According to TPSS, 75R-SiC [R3m] has a theoretical VBM–CBM gap of 1.94 eV. Experiment gives SiC (4H, P63mc) a band gap of 3.26 eV (300 K).
According to r2SCAN+D3(BJ), TiSn3SSe7 [P3m1] has a theoretical VBM–CBM gap of 0.32 eV.
At the r2SCAN level, Ta2RuPt [Cmmm] (+1.6% uniaxial strain along [001], other dimensions held) shows a theoretical VBM–CBM gap of 0.00 eV.
At the HSE06 level, GaB2As3 [P63mc] (+1% biaxial strain in the (0001) plane, other dimensions held) shows a theoretical VBM–CBM gap of 0.70 eV.
According to HSE06, Mn3FePd2Ni6 [Pmm2] has a theoretical VBM–CBM gap of 0.00 eV.
At the HSE06 level, Cd2PbSiBi4 [I-42m] shows a theoretical VBM–CBM gap of 0.00 eV.
At the mBJ level, AlIn5P6 [P31m] shows a theoretical VBM–CBM gap of 1.93 eV.
According to LDA, ordered W0.5Mo0.5O2 [Amm2] has a theoretical VBM–CBM gap of 0.73 eV.
At the r2SCAN level, ordered SrSe0.25Te0.75 [Cmmm] (under uniaxial strain of +2.4% in the [100] direction) shows a theoretical VBM–CBM gap of 2.08 eV.
At the PBEsol level, Cd3Sn2SSe4 [R3m] (in the Cd3Zn2SSe4 lattice) shows a theoretical VBM–CBM gap of 0.00 eV.
At the HSE06 level, WAlO4 [Cmmm] (under uniaxial strain of +1.5% in the [010] direction) shows a theoretical VBM–CBM gap of 0.00 eV.
According to HSE06, ZnPo [Fm-3m] has a theoretical VBM–CBM gap of 0.00 eV.
According to r2SCAN0, MgY2SnO6 [P-6m2] has a theoretical VBM–CBM gap of 3.45 eV.
At the PBEsol+DMFT level, CoPdAu2Sn4 [C2/m] (biaxial ε∥ = -0.8%, (100) plane) shows a theoretical VBM–CBM gap of 0.00 eV.
At the PBEsol level, Nb4Mo8IrRh3 [Cm] (+3% biaxial strain in (001), no Poisson relaxation) shows a theoretical VBM–CBM gap of 0.00 eV.
According to HSE06, K2AlGaSe4 [C2] (33% unlike-species pairs, C2 ordering) has a theoretical VBM–CBM gap of 3.58 eV.